Simulation summary

Crystal  Space group  Case  Theory  Remark  Result
h-BN  P63/mmc  O–O complex (O_N–O_N), at the measured lattice, charge -1, spin 1/2, about C1 symmetry, nucleus: B with 3 N at 1.44 to 1.48 Å, 3.47 Å from the atom with the most spin  DD-PBE0 on HSE06 geometries  -  isotropic ¹¹B hyperfine coupling a 3.64 MHz; axial ¹¹B hyperfine coupling b (A∥ = a + 2b) 2.17 MHz; quadrupole coupling eQVzz/h of ¹¹B 3.45 MHz; net spin on the atom (in its Voronoi cell) 0.032 electrons
wurtzite AlN  P63mc  B on Al's site next to Sc on Al's site, charge -1, spin 1/2, about C1 symmetry, nucleus: B with 4 N at 1.55 to 1.72 Å, part of the defect, 3.14 Å from the atom with the most spin  PBEsol on HSE06 geometries  -  isotropic ¹¹B hyperfine coupling a 61.1 MHz; axial ¹¹B hyperfine coupling b (A∥ = a + 2b) 1.77 MHz; quadrupole coupling eQVzz/h of ¹¹B -0.83 MHz; net spin on the atom (in its Voronoi cell) 0.024 electrons
wurtzite GaN  P63mc  B on Ga's site next to Cd on Ga's site, charge 0, spin 1/2, about C1 symmetry, nucleus: B with 4 N at 1.61 to 1.67 Å, part of the defect, 1.61 Å from the atom with the most spin  r2SCAN on HSE06 geometries  in a test radical the isotropic part was over 25% off the all-electron value  isotropic ¹¹B hyperfine coupling a -20.3 MHz; axial ¹¹B hyperfine coupling b (A∥ = a + 2b) 1.54 MHz
4H-SiC  P63mc  B–Cl complex (B_C–Cl_C), 4H polytype, charge +1, spin 1/2, on the hexagonal site of C and the quasi-cubic site of C, about Cs symmetry, nucleus: B with 4 Si at 1.85 to 1.94 Å, part of the defect, 5.39 Å from the atom with the most spin  HSE  in a test radical the isotropic part was over 25% off the all-electron value  isotropic ¹¹B hyperfine coupling a -0.01 MHz; axial ¹¹B hyperfine coupling b (A∥ = a + 2b) 0.13 MHz
hafnon (HfSiO4)  -  B–B complex (B_Si–B_Si), charge -1, spin 1/2, about C1 symmetry, nucleus: B with 4 O at 1.50 to 1.51 Å, part of the defect, 3.53 Å from the atom with the most spin  DD-PBE0 on HSE06 geometries  this charge is never the stable one  isotropic ¹¹B hyperfine coupling a -0.69 MHz; axial ¹¹B hyperfine coupling b (A∥ = a + 2b) 0.54 MHz; quadrupole coupling eQVzz/h of ¹¹B -0.20 MHz; net spin on the atom (in its Voronoi cell) 0.000 electrons
zinc-blende GaAs  F-43m  B on Ga's site next to a vacancy of Ga, charge 0, spin 3/2, about Cs symmetry, nucleus: B with 4 As at 2.13 to 2.16 Å, part of the defect, 2.13 Å from the atom with the most spin  r2SCAN on HSE06 geometries  the ground state is unsure; in a test radical the isotropic part was over 25% off the all-electron value  isotropic ¹¹B hyperfine coupling a -1.34 MHz; axial ¹¹B hyperfine coupling b (A∥ = a + 2b) 0.53 MHz
MgO  -  B–Na complex (B_Mg–Na_Mg), charge +1, spin 1/2, about C1 symmetry, nucleus: B with 3 O at 1.38 to 1.41 Å and 3 Mg at 2.41 to 2.45 Å, part of the defect, 2.96 Å from the atom with the most spin  DD-PBE0 on HSE06 geometries  -  isotropic ¹¹B hyperfine coupling a -0.09 MHz; axial ¹¹B hyperfine coupling b (A∥ = a + 2b) 0.88 MHz; quadrupole coupling eQVzz/h of ¹¹B 3.59 MHz; net spin on the atom (in its Voronoi cell) -0.001 electrons
sinoite (Si2N2O)  -  B–B complex (B_Si–B_Si), charge -1, spin 1/2, about C1 symmetry, nucleus: B with 1 O at 1.46 Å and 3 N at 1.55 to 1.68 Å, part of the defect, 1.68 Å from the atom with the most spin  HSE  in a test radical the isotropic part was over 25% off the all-electron value  isotropic ¹¹B hyperfine coupling a -15.1 MHz; axial ¹¹B hyperfine coupling b (A∥ = a + 2b) 2.02 MHz
C  Fd-3m  B on C's site next to Si on C's site, charge 0, spin 1/2, about C3v symmetry, nucleus: B with 3 C at 1.54 Å and 1 Si at 1.83 Å, part of the defect and with the most spin  r2SCAN on HSE06 geometries  in a test radical the isotropic part was over 25% off the all-electron value  isotropic ¹¹B hyperfine coupling a 44.3 MHz; axial ¹¹B hyperfine coupling b (A∥ = a + 2b) 27.2 MHz